Q: What does HSE06 give for a neutral Cd-on-Mg antisite defect in MgCdZn$_2$O$_4$ [P2/m] (supercell size: 32 atoms, reference: pure elements) (remark: doubtful: it includes the strain energy of another functional's geometry)?
A: The defect formation enthalpy ΔH$_f$ is 3.45 eV.

Task: estimate the HSE06 result for the (110) surface of Ni2AgSi [P4/mmm] (7.7 Å film) (remark: doubtful: it includes the strain energy of another functional's geometry).
Answer: surface energy 1.30 J/m^2

Task: estimate the HISS result for La$_4$PtPd$_3$ [Pmm2].
Answer: V/N 25.9 A^3/atom

Q: What does PET-OMAD-S (machine-learned potential) give for the (110) surface of TiV$_2$Ru [F-43m] (d$_{slab}$ = 10.6 Å)?
A: The surface energy is 2.56 J/m^2.

Task: estimate the PBEsol result for an I atom occupying a S lattice site (site 1 of 3) in Cu$_2$ZnSiS$_4$ [Pmn2$_1$] (I doping level: 12.5%) (remark: doubtful: the moment doesn't fit the electron count, so bands are partly filled on this k-mesh).
Answer: M$_{tot}$ per cell 0.750 Bohr magnetons and largest atomic spin magnetic moment 0.172 Bohr magnetons

Q: What does HSE06 give for a neutral Te vacancy (4-fold site) in Sc$_3$Te$_4$ [Cmmm] (28-site supercell, μ_Sc at the Sc-rich limit) (remark: doubtful: it includes the strain energy of another functional's geometry)?
A: The defect formation enthalpy ΔH$_f$ is 1.45 eV.

Q: What does HSE06 give for the (101) surface of Rh$_5$Ni$_4$ [I4/mmm] (d$_{slab}$ = 9.9 Å)?
A: The magnetic moment is 1.13 μB per atom.

Q: What does r2SCAN give for a Zn atom occupying an Ag lattice site (site 2 of 2) in LiAg$_2$SbSe$_4$ [I-4] (1/8 substitution)?
A: The calculated widest DOS gap near the Fermi level E$_F$ is 0.610 eV and the calculated E$_{LUMO}$ − E$_{HOMO}$ is 0.000 eV.

Q: What does r2SCAN give for Sb substituting for S in Cu3AsS4 [P-43m] (1 in 16)?
A: The energy of substitution is 1.42 eV.

Q: What does r2SCAN give for a neutral Ba-on-Ca antisite defect in Ba$_9$SrCa$_2$ [P4/mmm] (supercell size: 24 atoms, reference: pure elements)?
A: The defect formation enthalpy ΔH$_f$ is -0.03 eV.

Task: estimate the HSE06 result for the (100) surface of CoNiGe [Pmc2$_1$] (d$_{slab}$ = 9.4 Å) (remark: doubtful).
Answer: work function φ 4.65 eV

Task: estimate the HSE12s result for the (100) surface of Ti$_5$In$_2$Sb [I4/mmm] (d$_{slab}$ = 6.2 Å).
Answer: density of electronic states g(E) within roughly 0.2 eV on either side of the Fermi level 0.872 states/eV per atom

Task: estimate the HSE06 result for the (100) surface of Mg$_3$La$_2$Pd$_2$ [C2/m] (d$_{slab}$ = 9.6 Å) (remark: doubtful: it includes the strain energy of another functional's geometry).
Answer: surface energy 1.00 J/m^2

Q: What does HSE06 give for a neutral Au-on-Zr antisite defect (13-fold site) in Zr$_6$AuSn$_2$ [P31m] (supercell size: 27 atoms, reference: pure elements) (remark: doubtful: it includes the strain energy of another functional's geometry)?
A: The defect formation enthalpy ΔH$_f$ is 1.44 eV.

Q: What does HISS give for RbTlI$_2$ [R-3m]?
A: The calculated widest DOS gap near the Fermi level E$_F$ is 4.113 eV and the calculated E$_{LUMO}$ − E$_{HOMO}$ is 4.113 eV.

Q: What does r2SCAN give for a neutral H interstitial in Ga3AlAs2Sb2 [P1] (32-atom cell)?
A: The largest host-atom relaxation distance is 0.505 angstrom.